A15 V3Pd (Pm-3n), Ni substituting for V, 1 in 24; HSE06; density of states within about 0.4 eV of the Fermi energy: 0.782 states/eV per atom
CaPb3Cu4As4F4 (I4mm); MS-PBEl (remark: doubtful: it includes the strain energy of another functional's geometry); formation energy per atom: -0.99 eV atom⁻¹